Computed values

Calculations on Chevrel-phase Mo$_{6}$S$_{8}$Sn with DFT-r2SCAN yield a mean Bader charge (Sn) of 1.20 e, a mean Bader charge (Mo) of 1.02 e and a mean Bader charge (S) of -0.91 e.
Calculations on cubic IrRhSnZr (space group F-43m) with DFT-r2SCAN yield a mean Bader charge (Zr) of 1.74 e, a mean Bader charge (Rh) of -0.81 e, a mean Bader charge (Ir) of -1.47 e and a mean Bader charge (Sn) of 0.54 e.